(0001)-oriented wurtzite Al0.67Sc0.33N sandwiched between bottom Mo(110) and top Al(111) in short circuit (8 cation planes thick, ordered alloy with zigzag chains of the rarer cation, bcc Mo and fcc Al strained to fit the film, abrupt single-domain model, polarized away from the top interface, at the interface that the polarization points away from) was studied in r2SCAN+rVV10 (remark: not checked against measurements; an electrode reconstructed), where its areal density of contacts between nitrogen in the film and aluminum in the electrode equals 10.9 per nm², its length of the shortest contact between nitrogen in the film and aluminum in the electrode equals 1.92 Å, its average contact length d_avg from nitrogen in the film to aluminum in the electrode equals 1.94 Å, its areal density of contacts between scandium in the film and aluminum in the electrode equals 14.5 per nm², its length of the shortest contact between scandium in the film and aluminum in the electrode equals 2.93 Å and its average contact length d_avg from scandium in the film to aluminum in the electrode equals 3.25 Å.